Computed values

Calculations on Be$_{\mathrm{i}}$–Be$_{\mathrm{Ga}}$ in α-GaN (charge +1, Cs symmetry, local vibrational mode: the 9th highest of 10, in a phonon gap) with r²SCAN yield a squared amplitude of the normalised mass-weighted eigenvector on one N atom at a distance of 1.59 Å from the defect Be of 0.18, a fractional contribution to the mode's kinetic energy from the larger contributor of 2 nitrogen atoms 1.77 Å from the defect's beryllium of 0.15, a fractional contribution to the mode's kinetic energy from the defect beryllium atom whose nearest nitrogen neighbour is closer of 0.15, a fraction of the mode's kinetic energy on an N atom 1.77 Å from the defect's Be (smaller fraction of 2 such atoms) of 0.14, a fraction of the mode's kinetic energy on the defect Be atom that is farther from its nearest N of 0.06 and a squared amplitude of the normalised mass-weighted eigenvector on one N atom at a distance of 1.79 Å from the defect Be of 0.05.
With r²SCAN, we obtain for N$_{\mathrm{i}}$ in wurtzite AlN (space group P6$_{3}$mc) (charge -3, Cs symmetry, local vibrational mode: the only one found about its light atoms, mainly a stretch of Al-N) a kinetic energy distribution (KED) fraction for the N atom in the defect of 0.29, a largest single-atom fractional contribution to the kinetic energy of the mode among 3 nearby nitrogen atoms of 0.27, a squared amplitude of the normalised mass-weighted eigenvector on a nearby N atom (2nd largest value among 3 such atoms) of 0.21, a squared amplitude of the normalised mass-weighted eigenvector on one Al atom at a distance of 1.78 Å from the defect N of 0.06, a mode kinetic energy fraction on the 3rd-largest contributor of 3 nearby N atoms of 0.04 and an inclination to the c axis of the motion of the nitrogen atom in the defect of 45 deg.
With r²SCAN, we obtain for Si on Al's site next to Si on Al's site in zinc-blende AlAs (space group F-43m) (charge 0, Cs symmetry, local vibrational mode: the 2nd highest of 6 found about its light atoms, in a phonon gap) (remark: the defect has a further local mode, which wasn't calculated) a fraction of the mode's kinetic energy on the defect Si atom that is farther from its nearest As of 0.17, a squared amplitude of the normalised mass-weighted eigenvector on one Al atom at a distance of 2.92 Å from the defect Si of 0.16, a squared amplitude of the normalised mass-weighted eigenvector on one Al atom at a distance of 2.98 Å from the defect Si of 0.08, a kinetic energy fraction of the mode localized on an Al atom near the defect of 0.07, a squared amplitude of the normalised mass-weighted eigenvector on one Al atom at a distance of 2.96 Å from the defect Si of 0.06 and a squared amplitude of the normalised mass-weighted eigenvector on one As atom at a distance of 2.40 Å from the defect Si of 0.03.
Calculations on P$_{\mathrm{In}}$–Be$_{\mathrm{In}}$ in zinc-blende InP (space group F-43m) (charge +1, Cs symmetry, local vibrational mode: the 9th highest of 14 found about its light atoms, mostly of atoms other than the defect's Be and P, in a phonon gap) with r²SCAN (remark: further local modes may be missing; the cell may be too small) yield a squared amplitude of the mode's normalized mass-weighted eigenvector on one P atom 2.28 Å from the defect's P of 0.20, a mode KE fraction on one P (2.29 Å from defect Be) of 0.16, a fractional contribution to the mode's kinetic energy from one P neighbor 2.27 Å from the defect P (top contributor of 2 such neighbors) of 0.12, a squared amplitude of the mode's normalized mass-weighted eigenvector on one P atom 2.29 Å from the defect's P of 0.10, a kinetic energy distribution (KED) fraction of the mode for P at 2.27 Å from the defect P (lower-share atom of 2) of 0.10 and a mode KE fraction on one P at 2.22 Å from defect Be (higher of 2 values) of 0.06.
Calculations on N$_{\mathrm{O}}$–Al$_{\mathrm{Y}}$ in cubic Y$_{2}$O$_{3}$ (space group Ia-3) (charge +2, C1 symmetry, local vibrational mode: the 4th highest of 5) with r²SCAN yield a squared amplitude of the normalised mass-weighted eigenvector on one O atom at a distance of 1.81 Å from the defect Al of 0.47, a kinetic energy distribution (KED) fraction for the Al atom in the defect of 0.20, a kinetic energy distribution (KED) fraction for the N atom in the defect of 0.08 and an angle between ⟨110⟩ and the displacement of the defect Al atom of 17 deg.
With r²SCAN, we obtain for Y$_{\mathrm{Zr}}$–N$_{\mathrm{O}}$ in ordered Hf$_{0.5}$Zr$_{0.5}$O$_{2}$ (space group Pc) (polar orthorhombic phase, Hf and Zr in alternate (001) planes, charge +3, at a 3-fold site of O, C1 symmetry, local vibrational mode: the highest of 2, mainly a stretch of O-N) a kinetic energy distribution (KED) fraction for the N atom in the defect of 0.57, a squared amplitude of the normalised mass-weighted eigenvector on one O atom at a distance of 1.34 Å from the defect N of 0.34 and a squared amplitude of the normalised mass-weighted eigenvector on one O atom at a distance of 1.36 Å from the defect N of 0.09.
With r²SCAN, we obtain for O$_{\mathrm{i}}$–Zr$_{\mathrm{In}}$ in bixbyite In$_{2}$O$_{3}$ (space group Ia-3) (charge -1, C1 symmetry, local vibrational mode: the 2nd highest of 5) a fraction of the mode's kinetic energy on one O atom 2.54 Å from the defect O atom of 0.35, a fraction of the mode's kinetic energy on one O atom 2.50 Å from the defect O atom of 0.27, a kinetic energy distribution (KED) fraction for the O atom in the defect of 0.11, a kinetic energy fraction of the mode localized on an O atom near the defect of 0.05, a fraction of the mode's kinetic energy on one O atom 2.64 Å from the defect O atom of 0.04 and a fraction of the mode's kinetic energy on one O atom 2.46 Å from the defect O atom of 0.03.
Calculations on Si$_{\mathrm{Ga}}$–N$_{\mathrm{As}}$ in zinc-blende GaAs (charge -1, Cs symmetry, local vibrational mode: the 2nd highest of 5) with r²SCAN yield a kinetic energy distribution (KED) fraction for the N atom in the defect of 0.91, a mode KE fraction on one Ga at 1.97 Å from defect N (higher of 2 values) of 0.03, a mode KE fraction on one Ga at 1.97 Å from defect N (lower of 2 values) of 0.03 and an angle between ⟨110⟩ and the displacement of the defect N atom of 0 deg.
With r²SCAN, we obtain for V$_{\mathrm{C}}$–Mg$_{\mathrm{Si}}$ in 4H-SiC (4H polytype, charge -2, Cs symmetry, local vibrational mode: the highest of 3, mostly of atoms other than the defect's Mg, in a phonon gap) a mode KE fraction on one C at 2.10 Å from defect Mg (higher of 2 values) of 0.25, a mode KE fraction on one C at 2.10 Å from defect Mg (lower of 2 values) of 0.17 and a mode KE fraction on one C (2.16 Å from defect Mg) of 0.09.